DFT results

| Crystal | Symmetry | Method | Result |
|---|---|---|---|
| Au<sub>2</sub>SiSe<sub>3</sub> | Cmc2<sub>1</sub> | revPBE0 | calculated lowest direct band-gap energy E<sub>dir</sub> 3.106 eV; median energy of optical excitations 6.464 eV |
| CTe2 | Pa-3 | DD-RSH-CAM | calculated lowest direct band-gap energy E<sub>dir</sub> 2.751 eV |
| C<sub>10</sub>H<sub>6</sub>N<sub>2</sub>O<sub>2</sub> | P-1 | r2SCAN+D3(BJ) | calculated lowest direct band-gap energy E<sub>dir</sub> 2.074 eV |
| K<sub>2</sub>CdTiO<sub>4</sub> | I-4 | DFT (PBEsol) | calculated lowest direct band-gap energy E<sub>dir</sub> 3.313 eV |